First-principles data

orthorhombic SiSe2 in Ibam | OFR2 | calculated largest gap near E_F 1.809 eV | calculated highest occupied to lowest unoccupied eigenvalue gap 1.809 eV; vs expt.: SiSe2 (phase not stated): band gap 2.4 eV
trigonal Mg3Nb6O11 in P-3m1, substitutional Ba on the Mg site (BaMg) (6-fold site), 1 in every 6 substituted | evGW@r2SCAN | calculated largest gap near E_F 1.572 eV | calculated highest occupied to lowest unoccupied eigenvalue gap 1.572 eV